atomic Br adsorbed on Si/Ti-terminated C54-TiSi2(131) (axes a < b < c)
functional: detailed balance with unit sticking on r²SCAN+rVV10//rev-vdW-DF2
remark: the same calculation in rev-vdW-DF2 missed its lab check on binding energies
log10 of the thermal desorption rate constant k_des in s⁻¹ at 200 °C: -26.7
log10 of the thermal desorption rate constant k_des in s⁻¹ at 300 °C: -19.6
log10 of the thermal desorption rate constant k_des in s⁻¹ at 400 °C: -14.7

CO2 adsorbate on the Ni/Si-terminated NiSi(111) facet
functional: detailed balance with unit sticking on rev-vdW-DF2
remark: this method missed its lab check on binding energies
log10 of the thermal desorption rate constant k_des in s⁻¹ at 200 °C: 6.9
log10 of the thermal desorption rate constant k_des in s⁻¹ at 300 °C: 8.5
log10 of the thermal desorption rate constant k_des in s⁻¹ at 400 °C: 9.6

SiH3CH3/Cu(111)
functional: detailed balance with unit sticking on r²SCAN+rVV10//rev-vdW-DF2
remark: the same calculation in rev-vdW-DF2 missed its lab check on binding energies
log10 of the thermal desorption rate constant k_des in s⁻¹ at 200 °C: 7.9
log10 of the thermal desorption rate constant k_des in s⁻¹ at 300 °C: 9.2
log10 of the thermal desorption rate constant k_des in s⁻¹ at 400 °C: 10.1

N2 adsorbate on the Hf/N-terminated HfN(100) facet
functional: detailed balance with unit sticking on rev-vdW-DF2
remark: this method missed its lab check on binding energies; the program warned about an electronic state
log10 of the thermal desorption rate constant k_des in s⁻¹ at 200 °C: 8.0
log10 of the thermal desorption rate constant k_des in s⁻¹ at 300 °C: 9.2
log10 of the thermal desorption rate constant k_des in s⁻¹ at 400 °C: 9.9

AlCpI2 adsorbed on Al-terminated γ-TiAl(110)
functional: detailed balance with unit sticking on optB88-vdW//rev-vdW-DF2
remark: the same calculation in rev-vdW-DF2 missed its lab check on binding energies; some starts fell apart, so it may be short-lived
log10 of the thermal desorption rate constant k_des in s⁻¹ at 200 °C: -2.7
log10 of the thermal desorption rate constant k_des in s⁻¹ at 300 °C: 0.8
log10 of the thermal desorption rate constant k_des in s⁻¹ at 400 °C: 3.2

N2/Mo(111)
functional: detailed balance with unit sticking on r²SCAN+rVV10//rev-vdW-DF2
remark: the same calculation in rev-vdW-DF2 missed its lab check on binding energies
log10 of the thermal desorption rate constant k_des in s⁻¹ at 200 °C: 0.1
log10 of the thermal desorption rate constant k_des in s⁻¹ at 300 °C: 2.9
log10 of the thermal desorption rate constant k_des in s⁻¹ at 400 °C: 4.9

Si-terminated hexagonal MoSi2(10-11) with adsorbed MoOI2
functional: detailed balance with unit sticking on optB88-vdW//rev-vdW-DF2
remark: the same calculation in rev-vdW-DF2 missed its lab check on binding energies
log10 of the thermal desorption rate constant k_des in s⁻¹ at 200 °C: -29.8
log10 of the thermal desorption rate constant k_des in s⁻¹ at 300 °C: -21.3
log10 of the thermal desorption rate constant k_des in s⁻¹ at 400 °C: -15.3

AlH(N(CH3)2)2* on Al/Sc-terminated Al3Sc(111)
functional: detailed balance with unit sticking on rev-vdW-DF2
remark: this method missed its lab check on binding energies
log10 of the thermal desorption rate constant k_des in s⁻¹ at 200 °C: -3.4
log10 of the thermal desorption rate constant k_des in s⁻¹ at 300 °C: 0.3
log10 of the thermal desorption rate constant k_des in s⁻¹ at 400 °C: 2.9